First-principles data

Sr₂Zn₂Al in Immm, No. 71 by DFT-r2SCAN -> mean Bader atomic volume of strontium 22.3 Å3, mean Bader atomic volume of zinc 29.6 Å3, mean Bader atomic volume of aluminum 28.7 Å3